PBEsol+D3 predicts that MgHg2Zn3Te6 (Pmm2, orthorhombic) (pressure: 2 GPa) has an orientationally averaged effective hole mass (harmonic average) of 0.193 m0. TASK predicts that TlGaF6 (R-3, rhombohedral) (remark: doubtful) has an orientationally averaged effective hole mass (harmonic average) of 2.875 m0.